When ScH3 in Fm-3m is calculated with r2SCAN meta-GGA, the elastic stiffness constant C<sub>11</sub> is 133 GPa, the elastic stiffness constant C<sub>12</sub> is 108 GPa and the elastic stiffness constant C<sub>44</sub> is 95.2 GPa.